Within PBEsol+DMFT, Co₂B [I4/mcm, tetragonal] (+2.4% isotropic strain within the (001) plane) is found to have a largest lasting moment of a d shell in the paramagnet of 0.449 μB, a largest instantaneous moment of a d shell of 1.494 μB and a mass enhancement of the quasiparticles of 1.770.
Gd₂Ni₈SiGe [Immm, orthorhombic] was studied in r²SCAN, where its volume equals 14 Å³/atom.
TiFe4Ir [F-43m] was studied in r²SCAN (remark: doubtful), where its elastic Debye temperature equals 424.8 K.
Sn7S2Se2Te3 [R-3m] (on the lattice of Pb7S2Se2Te3) was studied in PBEsol, where its calculated band gap equals 0.0 eV.
Within HSE06, Ni₇AuSn₈ [P-3m1, trigonal] is found to have a formation energy of -0.3 eV/atom.
Within LDA, TiGa₃ [Pm-3m, cubic] is found to have a density of states within about 0.2 eV of the Fermi level of 0.578 states/eV per atom and a mean Fermi velocity of 5.287 10⁵ m/s.
Within PBEsol, MgTi₂TaO₆ [R3, rhombohedral] (+0.8% isotropic strain within the (0001) plane) (remark: doubtful: the average over energy may be far from the value at the Fermi level itself, and can even change the other way) is found to have a density of states within about 0.2 eV of the Fermi level of 0.445 states/eV per atom.
AgCdSbS₄ [I-4, tetragonal] was studied in PBEsol, where its shear modulus (Hill average) equals 10.77 GPa, its Young's modulus (Hill average) equals 28.16 GPa, its elastic constant C11 equals 32.76 GPa, its elastic constant C12 equals 14.81 GPa and its elastic constant C13 equals 23.19 GPa.